Computed values

Crystal & Symmetry & Method & Volume per atom [Å^3/atom] \\
\hline
Pd$_{5}$Zn & P4/mmm & PET-OMAD-S (machine-learned potential) & 14 \\